According to rev-vdW-DF2, Hf/N-terminated HfN(100) with adsorbed CHCCH has a nearest-neighbour C_ads–Hf_surf distance of 2.25 Å, an intra-adsorbate C–H bond length of 1.10 Å and a carbon–carbon bond length in the adsorbate of 1.32 Å.

At the r²SCAN+rVV10 level, the band of the symmetric Zr-O stretch of OH bonded to Hf and two Zr (one mode per cell) at the reacting site after the step O-H* + HfCl4 → O-HfCl3* + HCl on hydroxylated m-ZrO2(001) surface at a bridging OH coverage of 7.5 nm⁻² (1.1 nm² per periodic cell) (remark: not checked against measurements; the product may have lower forms; less sure, as it couples to atoms that were held) shows an out-of-plane IR intensity per cell of 9.6 km/mol.

At the LAK on r²SCAN geometries level, an O atom (bonded to 2 Ga and 1 Zn; 2.85 Å from the defect) at an O vacancy holding one H (charge +1; as H on metal; the missing O was bonded to 1 Ga and 3 Zn; nearest metals Ga at 1.9 Å, Zn at 2.1 Å, Zn at 2.7 Å, Ga at 2.8 Å and Zn at 3.1 Å) in a-GaZnO (Ga:Zn = 1:1) (remark: such values missed their lab check; a learned potential made the glass) shows an electric quadrupole coupling constant C_Q of the O-17 nucleus of 5.13 MHz.

At the r²SCAN+rVV10 level, a C atom (in a molecule with no bond to the surface; bonded to 3 H and N; one of 2 alike) of intact adsorbed Me2NNH2 on α-cristobalite SiO2(101) with 4.9 Q³ silanols/nm² (surface concentration Γ = 0.61 nm⁻²) shows a shortest C–H bond length of 1.09 Å, a d_max(C–H) of 1.10 Å, an interatomic distance between bonded C and N atoms of 1.46 Å and a height relative to the topmost heavy atom of the surface before adsorption of 2.5 Å.

According to RPBE on r²SCAN geometries, vacancy-mediated germanium diffusion in Al1 C1 V2 [P6_3/mmc] (Al-site substitutional–vacancy pair, vacancy also on the Al site) (remark: not checked against measurements; activation energies built on it missed their lab check) has an activation energy for migration within the (001) plane of 0.80 eV and a peak energy of the highest impurity–vacancy exchange step, measured from the most strongly bound impurity–vacancy pair of 0.55 eV.

According to binary-encounter-Bethe (BEB) theory on G0W0 levels//ωB97X-D3(BJ), gaseous VBr2 (name: vanadium dibromide) (remark: not checked against measurements) has a total electron impact ionisation cross-section at 70 eV of 12.2 Å², a total electron impact ionisation cross-section at 100 eV of 11.6 Å², a total electron impact ionisation cross-section at 200 eV of 8.97 Å², a total electron impact ionisation cross-section at 500 eV of 5.21 Å² and a total electron impact ionisation cross-section at 1000 eV of 3.15 Å².

According to r²SCAN, a Ga atom (bonded to 4 O; 2.70 Å from the defect) at interstitial H (charge +1; as a hydroxyl; nearest metals Ga at 2.5 Å, In at 2.6 Å, Ga at 2.7 Å, Ga at 2.8 Å and In at 3.2 Å) in a-InGaO (In:Ga = 1:2) (remark: not checked against measurements; a learned potential made the glass; without the cell's charged background, about 0.2 eV higher per unit of positive charge; with the core hole its sign may differ) has an initial-state Ga 1s core-level binding energy shift relative to the Ga average in the defect-free film of 0.01 eV and a ΔE_B(Ga 1s, initial state) with respect to the same site in the defect-free cell of 0.09 eV.

According to PBEsol on HSE06 geometries, the magnesium–indium complex (Mg_Ga–In_Ga) in β-Ga2O3 [C2/m] (charge +1, spin 1, on the Ga site with 6 O at a mean 2.00 Å and the Ga site with 6 O at a mean 2.00 Å, about C1 symmetry) has a total spin population on the Ga atoms of -0.03 electrons, a total spin population on the In atoms of 0.00 electrons, a total spin population on the Mg atoms of -0.01 electrons and a total spin population on the O atoms of 2.03 electrons.

According to HISS + transition-state theory with a kT/h prefactor, a Si dangling bond with mixed back-bonding (two O, one Si) near SiO2-covered Si(110) (1.4 Å into the amorphous SiO2 from interface 1, total charge 0, reaction: Si-H + HCl → Si-Cl + H2) (remark: one path at one site in one model; not checked against measurements) has a log10 of the zero-point-energy-corrected forward reaction frequency in Hz (s⁻¹) at 125 °C of -4.9 and a log10 of the zero-point-energy-corrected forward reaction frequency in Hz (s⁻¹) at 400 °C of 2.6.

According to HSE06, the silicon–niobium complex (Si_Hf–Nb_Hf) in m-HfO2 (charge -2, spin 1/2, about C1 symmetry, nucleus: O with 1 Si at 1.68 Å and 2 Hf at 2.11 to 2.19 Å, 4.43 Å from the atom with the most spin) (remark: may be spin-contaminated) has a site-projected net spin of p character (PAW sphere) of -0.035 electrons.

At the r²SCAN+rVV10//rev-vdW-DF2 level, the dissociation of adsorbed CH3CH2I into adsorbed CH2CH2I and H on I-precovered Rh(111) (5.0 I atoms per nm²) (slab cell with a surface area of 1.01 nm²) (remark: the same calculation in rev-vdW-DF2 missed its lab check on clean surfaces' barriers; an adsorbed state may be short-lived; the slab's lower magnetic state isn't used) shows a reverse reaction barrier with respect to separately adsorbed products of 0.53 eV.

At the r²SCAN level, gallium vacancy in the vicinity of the interface between a pseudomorphic Al0.5Ga0.5N layer and GaN(0001) (3.5 Å into the Al0.5Ga0.5N from interface 2, the N face, (000-1), of GaN against Al0.5Ga0.5N, at a site bonded to 4 N, Fermi level at the VBM of GaN, against α-Ga) (remark: one site in one model; the defect moves or rebonds away from this site; not checked against measurements) shows a formation energy of the defect with charge q = +4 of 8.76 eV, a formation energy of the defect with charge q = +3 of 8.12 eV and a formation energy of the defect with charge q = +2 of 8.36 eV.

At the r²SCAN level, the fluorine–vacancy complex (F_i–V_Ga) in wurtzite GaN (M_tot = 0 μ_B at q = -2, M_tot = 1 μ_B at q = -3) (remark: a lower electronic state was found; one charge is never the lowest (negative U); one vibration describes it poorly; such values missed their lab check) shows a Huang–Rhys factor on the q = -2 potential energy surface, starting from the q = -3 structure of 55, an effective phonon energy ħΩ in charge state -2, along the -2/-3 configuration coordinate of 26 meV and an effective phonon energy ħΩ in charge state -3, along the -2/-3 configuration coordinate of 31 meV.

According to PBEsol + non-self-consistent spin-orbit coupling on rescaled r²SCAN geometries, a freestanding NW (wire axis ∥ [100], D = 0.45 nm) of Si1 Ta2 [I4/mcm] (6 atoms/cell, cell formula Ta4Si2, 300 K, I ∥ wire axis) (remark: not checked against measurements) has a ballistic conductance G_b of 2.11 G₀, a ballistic electrical conductance divided by cross-section area of 1.06 ×10¹⁵ S/m², a (G_bal/A)/(G_bal/A)_bulk of 4.12 and a (σ/τ)/(σ/τ)_bulk at equal constant τ of 4.57.

According to r²SCAN, an H atom (neighbours In at 1.86 Å (which has 5 O), In at 1.90 Å (5 O); nearest O at 2.35 and 2.46 Å) at an O vacancy with one H 4.0 Å away (charge 0; as H on metal; the missing O was bonded to 3 In and 1 Ga; the metals nearest to the vacant site are In at 1.8 Å, In at 1.9 Å, In at 2.5 Å, In at 3.3 Å and In at 3.4 Å) in amorphous In-Ga-Zn oxide (In:Ga:Zn = 4:1:1) (remark: a learned potential made the glass; it may ionize in a larger cell; this form is never the stable one in HSE06) has an integrated s spin density within the atom's PAW sphere of 0.005 electrons.

At the r²SCAN + Kubo-Greenwood on PBEsol geometries level, amorphous-phase Ru48Si12N40 (rapidly cooled from the melt, vibrations excluded) (remark: this method missed its lab check on glasses; some light atoms bonded to each other; quenched so fast that a real film may be bonded otherwise; not fully relaxed; a learned potential made the glass) shows a residual electrical resistivity of 257 μΩ cm.

According to r²SCAN on r²SCAN+rVV10 geometries, a surface N atom (bonded to 2 H, and to O of the adsorbate; donating an H bond to N; 0.6 Å above the adsorbate-free surface's top heavy atom) beside reacted O3 (split into H2NO (with NH2 from the slab, with no bond to the surface) and O2 (on Si)) on β-Si3N4(10-10) slab terminated by 4.5 NH2 and 4.5 NH per square nanometer of surface (surface concentration Γ = 0.76 nm⁻²) (remark: other products may be lower) has a ground-state q_Bader(N) of -0.43 e.

According to HSE06 on r²SCAN geometries, cubic SrTiO3 (Pm-3m) doped with Sn on 6.25% of the Ti sites (1.0×10²¹ cm⁻³) (periodically repeated neutral dopants, lattice constants fixed at the undoped r2SCAN values, no SOC) (remark: this method missed its lab check; forms that distort the whole host were lower) has a calculated energy gap change due to doping, between the band edges of host character of 0.093 eV.

At the transition-state theory on RPBE with PBEsol's prefactor level, a single Co adatom at a densely packed step edge of Nb(110) (remark: the same calculation in r2SCAN+rVV10 missed its lab check on barriers; functionals disagree on its spin; the slab's magnetism may be an artefact; the prefactor is assumed, and may be tenfold off) shows an exchange-mediated step-descent rate per path, 25 °C of 76000 s⁻¹, an exchange-mediated step-descent rate per path, 100 °C of 2.4e+06 s⁻¹, an exchange-mediated step-descent rate per path, 250 °C of 1.2e+08 s⁻¹ and an exchange-mediated step-descent rate per path, 400 °C of 1e+09 s⁻¹.

At the HSE06-D3(BJ)//r²SCAN+rVV10 level, the etch step CF3I(g) → CF3 (near the surface, with no covalent bond to it) + I (on 2 Ni) (CF3I breaking its C-I bond) on clean (100) surface of NiO (1.38 nm² slab cell) (remark: not checked against measurements; no Hubbard U) shows an adsorption energy E_ads prior to reaction, with negative values for exothermic adsorption of -0.60 eV.

At the HSE06 level, iron replacing hafnium in Hf1 O4 Si1 [I4_1/amd] (charge 0, spin 3, about C1 symmetry, nucleus: O with 1 Si at 1.67 Å and 1 Hf at 2.14 Å, 2.8 Å from the atom with the most spin) (remark: the ground state is unsure) shows a ¹⁷O isotropic hyperfine coupling constant of -8.38 MHz, an anisotropic ¹⁷O hyperfine coupling constant b (A∥ = a + 2b) of -19.0 MHz, a ¹⁷O quadrupole coupling constant of -12.1 MHz, an EFG asymmetry parameter η of 0.67, a N↑ − N↓ in the atom's Voronoi cell of 0.716 electrons and a PAW-sphere s spin population of the atom of 0.011 electrons.

According to r²SCAN, diffusion of the pair of substitutional Ag and a vacancy on Si sites along the (112)[1-10] symmetric tilt grain boundary in C11b WSi2 (remark: not checked against measurements) has a ΔE_seg (reference: same defect in bulk WSi2, negative = segregation favored) of -2.46 eV.

At the BEEF-vdW on rescaled rev-vdW-DF2 geometries level, the PtSi(011) slab with one Nb atom substituted at the Pt site 1.0 Å below its Si-terminated surface (shortest axis b, longest axis c) (remark: the same calculation in rev-vdW-DF2 missed its lab check on pure metals) shows a substitution energy of Nb for Pt relative to bulk Nb and bulk Pt of 1.17 eV and an impurity segregation energy, E(this site) − E(same site type 4.0 Å deep) of 0.42 eV.

At the r²SCAN+rVV10//rev-vdW-DF2 level, Mo(N(CH3)2)4 adsorbed on Mo(110) precovered with 14.3 Zn per nm² (1.75 nm² cell) (remark: the same calculation in rev-vdW-DF2 missed its lab check on clean surfaces) shows an E_ad (negative = bound) of -1.12 eV.

At the ωB97M-V/C-PCM//B3LYP-D4 level, the wet-chemical oxidation by aqueous H2SO5 of the Si-Si bond of SiH(OH)-Si on a Si(100)-like edge of a 10-atom Si cage cluster passivated with H (3 more explicit waters, c(etchant) = 1 mol/L, etchant preassembled, oxidation in multiple steps) (remark: this method missed its lab check) shows a ΔG_RC relative to isolated reactants (T = 25 °C) of 17.7 kJ/mol, a Gibbs free energy of the first transition state (Si-O bond formation and 2 H transfers) relative to the separated reactants at 25 °C of 107.6 kJ/mol, a Gibbs free energy of the intermediate (adduct) relative to the separated reactants at 25 °C of 100.9 kJ/mol, a Gibbs free energy of TS2 (Si–O formation, Si–Si and O–O cleavage, H transfer) relative to the separated reactants at 25 °C of 118.2 kJ/mol and a Gibbs free energy change from the separated reactants to the product complex at 25 °C of -483.5 kJ/mol.

According to r²SCAN on r²SCAN+rVV10 geometries, a polar o-phase (Pca21) Hf0.5Zr0.5O2 (100) film with 6 layers of metal ions and vacuum on both sides (spontaneous polarization along c, alternate-plane Hf/Zr ordering, 1×2 surface cell, unterminated, 2 Lu_Hf and 1 V_O in a 51 Å² cell, dopants in the central cation layers) (remark: not checked against measurements; includes a rearrangement of a face; its sign can depend on which middle layer the dopants took) has a dopant-induced change in the vacuum energy difference across the slab (surface with higher E_vac before doping minus the opposite surface) of -0.38 eV.

At the LAK on r²SCAN geometries level, an O atom (bonded to 1 Ga and 2 Zn; 2.86 Å from the defect) at an O vacancy holding one H (charge -1; as H on metal; the missing O was bonded to 1 In and 2 Ga; nearest metals Ga at 1.9 Å, Ga at 1.9 Å, Zn at 3.0 Å, Ga at 3.1 Å and Ga at 3.2 Å) in amorphous phase of In-Ga-Zn-O with 1:2:1 cation stoichiometry (remark: such values missed their lab check; a learned potential made the glass; it may ionize in a larger cell; metals trap two of the electrons, and in HSE06 such forms are almost never as stable as charge +1; includes a lasting rearrangement of the glass) shows an electric quadrupole coupling constant C_Q of the O-17 nucleus of 5.13 MHz.

At the rev-vdW-DF2//r²SCAN+rVV10 level, the etch step SF6(g) → F (on 2 Ta) + 4 F (each on 3 Ta) + SF (on 4 Ta) (SF6 breaking its S-F bond) on pristine Ta(110) surface (1.23 nm² slab cell) (remark: not checked against measurements) shows an adsorption energy E_ads prior to reaction, with negative values for exothermic adsorption of -0.18 eV and an energy change from the separated reactants to the product of -15.22 eV.

According to r²SCAN+rVV10, a regular Si–O bond in the interfacial region of SiO2 on 4H-SiC(11-20) (0.2 Å into the 4H-SiC from interface 1, total charge 0, reaction: Si-O + H2O → Si-OH + H-O) (remark: one path at one site in one model; may include a change elsewhere in the stack; the products have a lower arrangement; not checked against measurements) has an E_TS − E_FS of 1.45 eV and a reaction energy (negative = exothermic) of 2.01 eV.

According to r²SCAN+rVV10, the band of the wag of CH2 bonded to C and Ir (mixed with the rock of CH3 bonded to C; one mode per cell) at the reacting site before the step Et* + H* → C2H6 (earlier: C2H6 dissociates at a bond to H) on pristine Ir(111) (1.0 nm² per periodic cell) (remark: such values missed their lab check in r2SCAN+rVV10) has a harmonic frequency of 1160 cm⁻¹ and a harmonic frequency ω of the deuterated analog (D for H) of 931 cm⁻¹.

According to r²SCAN+rVV10, a C atom (bonded to H and 2 C, and to Si and Co of the surface) of intact adsorbed NiCp2 on pristine CoSi2(111) terminated by a complete Si–Co–Si triple layer (surface concentration Γ = 0.91 nm⁻²) (remark: partly dissociated, with a bond stretched by over 18%) has an interatomic distance between bonded C and H atoms of 1.18 Å, a shortest C–C bond length of 1.46 Å, a longest C–C bond of 1.48 Å, a r(C_ads–Si_surf) of 2.00 Å, a r(C_ads–Co_surf) of 2.19 Å and a height relative to the topmost heavy atom of the surface before adsorption of 1.5 Å.

According to HSE06, the nitrogen–magnesium complex (N_C–Mg_Si) in 4H-SiC (4H polytype, charge +1, spin 1, on the hexagonal site of C and the quasi-cubic site of Si, about Cs symmetry, nucleus: Mg with 1 N at 2.04 Å and 3 C at 2.13 to 2.14 Å, part of the defect, 2.13 Å from the atom with the most spin) (remark: the isotropic part lacks core polarization) has a ²⁵Mg A-tensor eigenvalue closest to zero of 9.42 MHz, an intermediate-magnitude principal value of the ²⁵Mg hyperfine tensor of 9.93 MHz and a largest-magnitude ²⁵Mg A-tensor eigenvalue of 15.1 MHz.